Simulation summary

PBE gives WMoO6 (P4/mmm) a lowest zone-center optical phonon frequency (negative if imaginary) of -418.1 1/cm.

CHGNet 0.3.0 (machine-learned potential) predicts that Ba2VCrO6 (P4/mmm) has a lowest zone-center optical phonon frequency (negative if imaginary) of -251.9 1/cm.

r2SCAN gives WN2 (P-6m2) (+1% uniaxial strain along [1-100]) a lowest zone-center optical phonon frequency (negative if imaginary) of 558.7 1/cm, an average high-frequency dielectric constant of 13.29 and an isotropically averaged refractive index n(λ → ∞) of 3.646.

r2SCAN predicts that Zr3Ag (Pm-3m) (-1.5% biaxial strain in (001), no Poisson relaxation) has a lowest zone-center optical phonon frequency (negative if imaginary) of 101.8 1/cm.